monoclinic ZrO2 in P21/c, Ta on Zr's site next to interstitial H, charge -1, spin 1/2, about C1 symmetry, nucleus: Zr with 7 O at 2.07 to 2.26 Å, 3.53 Å from the atom with the most spin by HSE06 hybrid DFT (remark: hardly checked against measurements for such a metal; the isotropic part is numerically unsure by about 3 MHz; the isotropic part lacks core polarization) → isotropic ⁹¹Zr hyperfine coupling a -5.38 MHz
ordered Hf₀.₅Zr₀.₅O₂ in No. 7, complex formed by substitutional aluminum on the zirconium site and a missing oxygen atom, polar orthorhombic phase, Hf and Zr in alternate (001) planes, charge 0, spin 1/2, on the O site with 2 Hf and 2 Zr at a mean 2.19 Å, about C1 symmetry, nucleus: Zr with 6 O at 2.04 to 2.24 Å, with the most spin by PBEsol on HSE06 geometries (remark: hardly checked against measurements for such a metal; much of the isotropic part may be the PAW potential's error; the isotropic part is numerically unsure by about 3 MHz; the orbital term is left out, and may be large; the isotropic part lacks core polarization) → isotropic ⁹¹Zr hyperfine coupling a -78.2 MHz